Calculated properties

We ran r2SCAN+rVV10 on Si4H8N2S2 (C2/c) (-3% (100) biaxial strain) and found that its hole mass (harmonic mean over directions) is 3.905 m_e, its energy relative to the unstrained cell is 1.522 meV/atom and its mean in-plane stress, positive in tension is -0.627 GPa.

We ran rev-vdW-DF2 on Na2La2SbCl5 (I4/mmm) (under an applied pressure of 0.5 GPa) and found that its volume is 33.1 Å³ per atom.

When FeCo2Pt5 (Imma) is calculated with PET-OMat-S (machine-learned potential), the volume is 14.2 Å³ per atom.

When Mo3S4 (R-3) is calculated with WC (remark: doubtful: it includes the strain energy of another functional's geometry), the energy of formation is -0.88 eV per atom.